Computed values

r2SCAN+rVV10 gives a C atom (in C6H16NSi; bonded to 3 H and C; one of 4 alike) of reacted SiH3(NiPr2) (split into C6H16FNSi (with F from the slab, with no bond to the surface) and H (on Si)) on silicon (100) surface in the 2×1 reconstruction with one fluorine atom bonded to each dimer atom (coverage 0.85 per nm²) (remark: other products may be lower) a bond length C-H of 1.09 Å, a bond length C-C of 1.53 Å and a height above the adsorbate-free surface's top heavy atom of 2.2 Å.
TASK on r2SCAN geometries gives P-substituted ZnSe (F-43m, 3.12% P occupancy on the Se site, 6.9×10²⁰ cm⁻³) (periodic array of neutral dopants, at the undoped r2SCAN lattice, no spin-orbit coupling) (remark: not checked against measurements) a Fermi level below the valence band edge (undoped host with as many holes in rigid bands) of 0.145 eV and a density of states at the Fermi level (undoped host with as many holes in rigid bands) of 7.2e+21 per eV per cm³.
r2SCAN on HSE06 geometries gives a pair made of Ba incorporated on the Hf sublattice and an O vacancy in monoclinic hafnium dioxide (charge -3, spin 1/2, on the O site with 3 Hf at a mean 2.08 Å, about C1 symmetry, nucleus: O with 4 Hf at 2.13 to 2.23 Å, 5.32 Å from the atom with the most spin) a quadrupole coupling eQVzz/h of ¹⁷O of -1.06 MHz and a net spin on the atom (in its Voronoi cell) of 0.005 electrons.
LDA gives a bilayer of GaSe-type Ga2SSe (S-Ga-Ga-Se from the bottom) on GaSe in AbbA CbbC stacking (sites lettered from the bottom, anions in capitals, strained to a common lattice) (remark: not checked against measurements) a valence band maximum relative to the vacuum above of -5.544 eV and a conduction band minimum relative to the vacuum above of -3.975 eV.
HSE06 gives Tc incorporated on the Zr sublattice in monoclinic zirconium oxide (space group P2₁/c, #14) (net spin 1 μB at charge +2 and 2 μB at charge +1) (remark: such barriers missed their lab check, and real ones can be far lower) a Marcus capture barrier (electron capture at charge +2) of 2.44 eV.
HSE06 gives N on O's site with added H near the interface of amorphous SiO2 on amorphous InGaZnO4 (model 2) (3.5 Å into the amorphous InGaZnO4 from interface 2) (remark: one site in one model; a metastable level; the glass itself may hold the carrier; the passivant doesn't stay bonded at the defect; includes a wider rearrangement of the stack; an unsure charge correction; its depth differs with its charge; this method missed its lab check) a transition level above valence band of amorphous InGaZnO4 (+5/+4) of 0.97 eV.
transition-state theory on RPBE with PBEsol's prefactor predicts that a single adsorbed silver atom on (111)-oriented platinum strained 1.5% in biaxial tension (remark: not checked against measurements; only a scale, as the barrier is under 3 kT) has a rate per path of hopping in the easiest direction (250 °C) of 1.5e+11 s⁻¹ and a rate per path of hopping in the easiest direction (400 °C) of 2.6e+11 s⁻¹.
harmonic transition-state theory on RPBE//rev-vdW-DF2 gives the reaction Cu(P(CH3)3)(Cp)* → Cu(P(CH3)3)* + (Cp)* on Al-terminated θ-CuAl2(001) precovered with 16.4 H per nm² (1.83 nm² cell) (remark: the saddle has no imaginary mode on a rigid slab; the surface itself rearranges; may include a further rebuilding of the surface; any barrier to entering the layer is left out; may be too fast, as any rise to the separated fragments isn't counted) a log10 of the reaction probability per collision from the gas (300 °C, if the layer doesn't block it) of -14.9.
B2GP-PLYP-D3(BJ)//ωB97X-D3(BJ) predicts that the gas-phase electron-impact dissociative ionization Cr(CO)₅(NH₃) + e⁻ → NH₃⁺ + Cr(CO)₅ + 2e⁻ (remark: not checked against measurements) has a thermochemical threshold energy at 0 K of 11.46 eV.
HISS predicts that V_O with NH added near the interface between amorphous Al₂O₃ and β-Ga₂O₃(-201) (1.1 Å into the amorphous Al2O3 from interface 1) (remark: one site in one model; a metastable level in HSE06; the passivant doesn't stay bonded at the defect; the same calculation in HSE06 missed its lab check) has a transition level above valence band of β-Ga2O3 (+1/0) of 2.18 eV.
rev-vdW-DF2 on r2SCAN+rVV10 geometries predicts that one N atom on a free-standing h-BN sheet, one layer thick, with a 21.8° tilt boundary of pentagonal and heptagonal rings containing B–B bonds (the relaxed defect's two sides differ, and one is called the upper) (remark: r2SCAN+rVV10 missed the one such barrier measured; bonds of the sheet break open; only between two bound sites, not for getting free; leaving the opening costs more; changing places with one of the sheet's atoms may be far easier; partly strain, at r2SCAN+rVV10's lattice constant) has a barrier to pass through the sheet from where it lands (from above) of 2.83 eV and a barrier to pass through the sheet from where it lands (from below) of 1.75 eV.
r2SCAN+rVV10 gives the etch step (*N)(*O)2Si(NH2) + HF(g) → (*N)(*O)2SiF + NH3(g) (HF replacing NH2) on a-Si₂N₂O with coverages of 1.7 nm⁻² for NH₂, 3.4 nm⁻² for OH and 3.4 nm⁻² for NH (at the Si that starts bonded to O at 1.63, O at 1.64, N at 1.71 and N at 1.72 Å, whose 1.71 Å bond breaks, 1.18 nm² cell) (remark: one patch of a glass that a learned potential made; one site of one small amorphous model; the surface is metastable, as it has a lower form) a Si-F distance at the transition state (a bond that the reaction forms) of 2.27 Å, a N-H distance at the transition state (a bond that the reaction forms) of 1.04 Å, a F-H distance at the transition state (a bond that the reaction breaks) of 1.67 Å, a Si-N distance at the transition state (a bond that the reaction breaks) of 1.86 Å and a lower bound on the transition state's imaginary frequency of 214 cm-1.